PBEsol + non-self-consistent spin-orbit coupling on rescaled r²SCAN geometries gives a free-standing 0.98 nm thick (100) film of cubic triniobium aluminide (Nb3Al) (Pm-3n) (thickness: 7 atomic layers, termination: Al/Nb on each face, T = 300 K, J ∥ more conductive in-plane <100> axis) (remark: not checked against measurements; functionals differ widely on its moments) a ballistic conductance per width of 6.07 G₀/nm, a ballistic conductance per cross-sectional area of 0.486 ×10¹⁵ S/m², a ratio to the bulk's ballistic conductance per area of 0.537 and a ratio to the bulk's conductivity (at the same constant relaxation time) of 0.370.